At the DFT code (rVV10) level, framework Zr in CHA-type SiO₂ (2 Ge) shows a binding energy of CH$_3$CN of 113 kJ/mol, a density (calc.) of 1.78 g cm⁻³ and a PLD of 3.6 angstrom.